DFT results

SrZr₄N₅ (R-3m, rhombohedral) by PBEsol => magnetic moment per atom 0.00 Bohr magnetons per atom
HfCo4Si2 (P42/mnm) by r2SCAN => magnetic moment per atom 0.78 Bohr magnetons per atom
Cs₂Sc₉Te₁₂ (P-31m, trigonal) by r2SCAN => magnetic moment per atom 0.00 Bohr magnetons per atom
CsHf2Zr2N5 (P-3m1) by r2SCAN+rVV10 => magnetic moment per atom 0.00 Bohr magnetons per atom
MgGa₂O₄ (magnesium gallate) (P4₁22, tetragonal) by r2SCAN => magnetic moment per atom 0.00 Bohr magnetons per atom
LiRh₂O₄ (Pmn2₁, orthorhombic) by r2SCAN (remark: the magnetic order is undecided) => magnetic moment per atom 0.13 Bohr magnetons per atom
spinel MgRh2O4 (Fd-3m) by r2SCAN => magnetic moment per atom 0.00 Bohr magnetons per atom
ZnBe₂Te₃ (Cc, monoclinic) by r2SCANh => magnetic moment per atom 0.00 Bohr magnetons per atom
CsAlWSi₂N₅ (P3, trigonal) by r2SCAN+rVV10 => magnetic moment per atom 0.00 Bohr magnetons per atom
WFeSi (F-43m) by r2SCAN => magnetic moment per atom 0.00 Bohr magnetons per atom
Co₂₄TaSe₅₀ (P-3m1, trigonal) by r2SCAN+rVV10 => magnetic moment per atom 0.00 Bohr magnetons per atom
Pt₅Ga₂ (Ibam, orthorhombic) by r2SCAN => magnetic moment per atom 0.00 Bohr magnetons per atom
Ce₂HfO₅ (Pnma, orthorhombic) by r2SCAN (remark: the magnetic order is undecided) => magnetic moment per atom 0.25 Bohr magnetons per atom
Ti7N8 (P-43m) by PBEsol => magnetic moment per atom 0.00 Bohr magnetons per atom
HfCuGa (F-43m, cubic) by r2SCAN => magnetic moment per atom 0.00 Bohr magnetons per atom
Ta₁₂C₁₁Sb (P-3m1, trigonal) by r2SCAN => magnetic moment per atom 0.00 Bohr magnetons per atom